DFT results

When ordered Mo0.5W0.5N2 (P-6m2) (under biaxial strain of +3% in the (11-20) plane, other dimensions fixed) is calculated with DFT-PBEsol, the mean electron effective mass is 0.51 electron masses.

We ran MACE-MPA-0+D3(BJ) (machine-learned potential) on Al2CaO6Zr (R3) and found that its shear modulus (Hill average) is 95.75 GPa, its Young's modulus (Hill average) is 238.2 GPa, its elastic constant C11 is 361.4 GPa, its elastic constant C12 is 152.5 GPa, its elastic constant C13 is 67.25 GPa and its elastic constant C33 is 195.7 GPa.

When B3Hf2Nb2 (C2/m) is calculated with DFT-PBEsol, the volume is 14.4 Å³ per atom.

When ordered Hf0.5Zr0.5Mo2O8 (C2/m) (+2% uniaxial strain parallel to [100]) is calculated with DFT-PBEsol, the lattice constant a is 14.99 Å, the lattice constant b is 5.946 Å, the lattice constant c is 9.830 Å, the density is 4.121 g/cm³, the mean distance to the nearest neighbour is 1.790 Å and the shortest distance from Zr to its first shell of neighbours is 2.068 Å.

We ran DFT-r2SCAN on MoN4Zr4 (I4/m) (-1.5% (001) biaxial strain) and found that its strain normal to the (001) plane is 0.557 %.

We ran DFT-PBEsol on Al4ZrNbO10 (Amm2) and found that its volume is 11.0 Å³ per atom.

We ran DFT-PBEsol on BiBrCaO2 (C2/m) and found that its formation energy is -1.90 eV per atom.

We ran DFT-HSE06 on CdHfIn2O6 (P-6m2) and found that its calculated band gap is 0.00 eV.